DFT results

crystal; space group; case; theory; lowest optical phonon frequency at Γ (imaginary shown as negative) [1/cm]
Cu3Sn; P6_3/mmc, hexagonal; -1% biaxial strain in the (0001) plane; r2SCAN meta-GGA; 89.41